Calculated properties

When the third transition state in the aqueous cleavage of the Si-O bond of Si(OH)3-OGe(OH)3 (a cluster model of SiGe's oxide) by HF with H3PO4 (3 further explicit waters, etchant at 1 mol/L, its parts already together, associative path; at this point: Si-O breaks) is calculated with ωB97M-V/SMD//B3LYP-D4, the Si-O Wiberg bond order (bond to the leaving group) is 0.21, the net atomic charge of the silicon centre from intrinsic atomic orbitals is 1.97 e and the IAO-derived partial atomic charge on the O being displaced is -0.83 e.

We ran ωB97M-V/SMD//B3LYP-D4 on the third transition state in the aqueous cleavage of the Si-O bond of Si(OH)3-OSO2OH (a cluster model of SiO2 in sulfuric acid) by H3PO4 with H3O⁺ (3 further explicit waters, etchant at 1 mol/L, its parts already together, associative path; at this point: Si-O breaks) and found that its Si-O Wiberg bond order (bond to the leaving group) is 0.26, its net atomic charge of the silicon centre from intrinsic atomic orbitals is 1.91 e and its IAO-derived partial atomic charge on the O being displaced is -0.97 e.